First-principles data

r2SCAN+rVV10 gives a Zr atom (in C9H17N2O3Zr; bonded to 2 N and 3 C, and to O of the surface) of the adsorbed product of the step O-Zr(C5H5)(NMe2)2* + O3 → O-Zr(NMe2)2(C5H5O3)* (earlier: ZrCp(NMe2)3 binds at O-H and loses NMe2 as HNMe2) on low-cristobalite SiO₂ (101) facet terminated by single silanols at 4.9/nm² (coverage 0.61 per nm²) (remark: the product may have lower forms) a Zr-N bond length (min) of 2.02 Å, a distance from Zr to its farthest bonded N neighbor of 2.03 Å, a Zr-C bond length (min) of 2.43 Å, a distance from Zr to its farthest bonded C neighbor of 2.61 Å, a d(Zr–O_surf) of 2.02 Å and a height h above the top non-H atom of the adsorbate-free slab of 1.8 Å.